Simulation summary

HISS predicts that V_O with added H near the a-Al2O3/a-InGaZnO4 interface (2.5 Å into the a-InGaZnO4 from interface 2) (remark: one site in one model; shallow levels aren't counted; the passivant doesn't stay bonded at the defect; includes a wider rearrangement of the stack; its depth differs with its charge) has a stable charge with the Fermi level at the VBM of amorphous InGaZnO4 of 3 e and a stable charge with the Fermi level at the CBM of amorphous InGaZnO4 of 1 e. TASK predicts that nitrogen substituting for oxygen near the interface of amorphous SiO2 on amorphous InGaZnO4, model 2 (1.8 Å into the a-SiO2 from interface 1) (remark: one site in one model; shallow levels aren't counted) has a stable charge with the Fermi level at the VBM of amorphous InGaZnO4 of 2 e and a stable charge with the Fermi level at the CBM of amorphous InGaZnO4 of -1 e.